## double perovskite Sr2NiReO6, (001) slab, top layer NiReO4, then Sr2O2
r²SCAN results
electron work function: 4.10 eV

## trigonal Dy2O3 [P-3m1], Cl-for-O substitution, under growth conditions most conducive to the defect, on the 1a site at (0, 0, 0)
r2SCAN with HSE06 band edges results
energy of formation for net charge +1 with the electron chemical potential at the VBM: -2.73 eV

## rhombohedral Re6Se7I4 [R3c], O-for-I substitution, Wyckoff site 6a, x = 0, y = 0, z = 0.14
r2SCAN+rVV10 with HSE06 band edges results
no. of unpaired electrons for defect charge 0: 1
no. of unpaired electrons for defect charge -1: 0.00

## BaCoO2 [P3121], (10-10) surface, ending in half a plane of CoO over Ba, from the bulk band edges
r2SCAN+U results
ionization potential: 3.05 eV

## herzenbergite (SnS), S vacancy migration, ion charge: -2, path: the easiest
r2SCAN+rVV10 on a learned potential's paths results
migration barrier: 0.66 eV

## triclinic K3AlAs2 [P-1], Se-for-As substitution, Wyckoff 2i, x = 0.13, y = 0.91, z = 0.54, growth conditions giving the defect its lowest formation energy
r2SCAN+rVV10 with HSE06 band edges results
defect formation energy E^f for a mid-gap Fermi level: 0.28 eV

## cubic YSc3O6 [Ia-3], interstitial Y
HSE06 results
(3+/2+) triple donor level above the valence band: 4.40 eV
(3+/2+) triple donor level below the conduction band: 1.03 eV
(2+/+) double donor level above the valence band: 4.52 eV
(2+/+) double donor level below the conduction band: 0.91 eV
(+/0) donor level above the valence band: 5.21 eV
(+/0) donor level below the conduction band: 0.22 eV

## hexagonal Ta6O13(TeO3)2 [P6_3/m]
HSE06 results
calculated single-layer band gap: 4.66 eV

## rhombohedral LaAlO3 [R-3c], F on O's site next to a vacancy of Al
r²SCAN results
remark: the host may rearrange around F_O–v_Al(+1)
binding energy ((F(O)-V(Al))⁺ formed from F(O)⁺ + V(Al)⁰, positive means attraction): 1.00 eV

## Ba5Ta4O15 [P-3m1], F on O's site, site 6i at 0.16 0.84 0.39
r2SCAN with HSE06 band edges results
remark: further charges may be stable
PL FWHM (300 K, hole capture, initial charge 0): 0.56 eV

## sillimanite (Al2SiO5), interstitial Si
r2SCAN with HSE06 band edges results
no. of unpaired electrons for defect charge +4: 0.00
no. of unpaired electrons for defect charge +3: 1
no. of unpaired electrons for defect charge +2: 0.00
no. of unpaired electrons for defect charge +1: 1
no. of unpaired electrons for defect charge 0: 0.00
no. of unpaired electrons for defect charge -3: 1

## tetragonal La3Ti2O7 [I4/mmm], (001) slab, top layer O, then La
r²SCAN results
O surface-atom displacement along the outward normal, referenced to the slab center: -0.09 angstrom

## α-quartz SiO2 [P3_221], Cr-for-Si substitution
r2SCAN with HSE06 band edges results
E_ZPL (hole capture, initial charge -1): 5.07 eV
Franck–Condon shift for hole capture at charge -1: 1.44 eV
mean phonon energy ħω for hole capture at q = -1: 95 meV
classical NMP hole-capture barrier (initial charge state -1): 2.29 eV
PL band maximum ħω_max for radiative capture of a VBM hole in charge state -1: 3.63 eV
PL FWHM (300 K, hole capture, initial charge -1): 0.89 eV

## sulvanite Cu3NbS4 [P-43m], F on S's site
r2SCAN with HSE06 band edges results
(+/0) donor level above the valence band: 1.75 eV
(+/0) donor level below the conduction band: 0.88 eV
(0/-) acceptor level above the valence band: 2.50 eV
(0/-) acceptor level below the conduction band: 0.13 eV

## orthorhombic SrRh2O4 [Pmmn], (001) slab, top layer half a plane of O, then half a plane of Rh, Sr, half a plane of O and 4 O
r²SCAN results
O surface-atom displacement along the outward normal, referenced to the slab center: -0.15 angstrom

## orthorhombic Y2SiO4S [Pbcm], (010) slab, top layer Y, then 2 O, from the bulk band edges
HSE06 results
E_vac − E_CBM: 1.16 eV

## GeSiO4 [P3121], N on O's site, site 6c at 0.13 0.72 0.79, in the growth that favours it most
r2SCAN with HSE06 band edges results
defect formation energy E^f for a mid-gap Fermi level: 3.17 eV

## stillwellite-type LaGeBO5 [P3_1], O vacancy, Wyckoff site 3a, x = 0.01, y = 0.06, z = 0.11
HSE06 results
remark: further charges may be stable
(2+/0) transition level above the valence band: 4.22 eV
(2+/0) transition level below the conduction band: 1.88 eV

## rhombohedral AuOF [R-3], S-for-F substitution
HSE06 results
(+/0) donor level above the valence band: 1.18 eV
(+/0) donor level below the conduction band: 2.04 eV

## Ruddlesden–Popper Sr3Ru2O7 [Ccce], (001) slab, top layer 2 O, then Sr3Ru2O3
r²SCAN results
magnetization integrated within the sphere around each topmost Ru atom: 1.10 μ_B

## orthorhombic CuMoTeO6 [P2_12_12]
r2SCAN+rVV10 results
nearest-neighbour Mo–O distance: 1.71 angstrom
nearest-neighbour Te–O distance: 1.90 angstrom
nearest-neighbour Cu–O distance: 1.93 angstrom

## rhombohedral Sr6CaZr(BO3)6 [R-3], electron self-trapping
r²SCAN results
energy gain of the trapped state over the delocalized state: 1.22 eV
level depth from the CBM (E_CBM − E): 2.52 eV
lattice distortion energy: 1.30 eV

## orthorhombic ordered Sr0.75Ca0.25CuO2 [Pmmm], (001) slab, top layer CuO, then SrO, CuO, SrO, CuO and CaO, from the bulk band edges
HSE06 results
E_vac − E_CBM: 4.17 eV

## ScCo6Al5 [Cmmm], (021) surface, ending in Sc over Co
r²SCAN results
electron work function: 3.23 eV

## Sr2InNbO6 [P21/c], Li on Sr's site
r2SCAN with HSE06 band edges results
emission bandwidth at 300 K for electron capture by a center of charge 0: 0.66 eV

## cubic ordered ZnTe0.75Se0.25 [P-43m], antisite Te on the Zn sublattice
r2SCAN+rVV10 with HSE06 band edges results
E_ZPL (hole capture, initial charge -1): 1.33 eV
Franck–Condon shift for hole capture at charge -1: 0.81 eV
PL band maximum ħω_max for radiative capture of a VBM hole in charge state -1: 0.52 eV
PL FWHM (300 K, hole capture, initial charge -1): 0.48 eV

## rhombohedral BiInSe3 [R3m], Sn-for-Bi substitution
r2SCAN+rVV10 with HSE06 band edges results
no. of unpaired electrons for defect charge 0: 1
no. of unpaired electrons for defect charge -1: 0.00

## orthorhombic CuPdSbS3 [P2_12_12_1], antisite Pd on the Sb sublattice
r2SCAN with HSE06 band edges results
remark: further charges may be stable
no. of unpaired electrons for defect charge 0: 1
no. of unpaired electrons for defect charge -1: 0.00

## BN, Ar(i) diffusion, zinc-blende, charge state 0
CCSD(T) embedded in RPA+ results
remark: this method missed its lab check
ΔE_m for three-dimensional migration: 1.21 eV

## monoclinic Cu2CdSiTeSe3 [Cm], self-localized hole
r²SCAN results
remark: no self-trapped carrier was found
energy gain of the trapped state over the delocalized state: 0.00 eV

## tetragonal Rb2CdCl4 [I4/mmm], Ag-for-Cd substitution, in the growth environment that most promotes this defect
r2SCAN+rVV10 with HSE06 band edges results
defect formation energy E^f for a mid-gap Fermi level: 0.24 eV

## monoclinic InGaZnO4 [P2/m], Zn vacancy next to a Li-for-Zn substitution, ordered alloy
HSE06 results
binding energy (E_F at the CBM, positive means attraction): -0.77 eV